Crystal; Method; Closest Au separation at the diffusion saddle point (lowest-barrier hop) [Å]; z_TS − z_top(clean) for the lowest-barrier hop [Å]; Bader charge at the saddle point of the lowest-barrier hop [e]; Magnitude of the adatom's Hirshfeld magnetic moment (spin only) at the easiest hop's transition state [μ_B]
F_1 on Au(100); r2SCAN+rVV10; 2.22; 1.33; -0.67; 0.00